First-principles data

optB88-vdW on rev-vdW-DF2 geometries run on bare monoclinic HfO2(001), ordered monolayer of the thiol C12H23F3S (R-SH → RS* + H*, R = 12,12,12-trifluorododecyl, H* on a surface anion) (remark: this kind of calculation missed its lab check; at one density or more, includes a rearrangement of the surface) finished: packing density with the lowest energy per molecule (out of 2.53 and 3.79) = 2.53 molecules/nm²
rev-vdW-DF2 run on bare Cu(111), ordered monolayer of the carboxylic acid C13H23F3O2 (R-COOH → RCOO* + ½ H2, R = 12,12,12-trifluorododecyl) (remark: this kind of calculation missed its lab check) finished: packing density with the lowest energy per molecule (out of 3.04, 3.64 and 4.55) = 4.55 molecules/nm²
r2SCAN+rVV10 on rev-vdW-DF2 geometries run on bare (0001) surface of α-Al₂O₃, ordered monolayer of the thiol C6H6S (R-SH → RS* + H*, R = phenyl, H* on a surface anion) (remark: this kind of calculation missed its lab check) finished: packing density with the lowest energy per molecule (out of 2.56, 3.41 and 5.11) = 2.56 molecules/nm²